First-principles data

According to r2SCAN+rVV10, CsTlSnSe2 (C2/m, no. 12) has a volume of 36.0 Å³/atom.
According to r2SCAN, the (10-10) face of NpGa2 (P6/mmm, no. 191) (terminated by Ga over Np) has a moment within spheres of topmost atoms (Np) of 3.97 μB.
At the r2SCAN+rVV10 level, the (01-18) face of Ge3As2Se6 (R-3m, no. 166) (terminated by half a plane of Ge over Se, Ge, Se and As) shows a tensile surface stress averaged over directions of -0.5 N/m.
At the HSE06 level, the (010) face of n = 3 Ruddlesden-Popper Ca4Ti3O10 (terminated by 3 O over 2 Ca, from the bulk band edges) shows an electron affinity of 3.30 eV.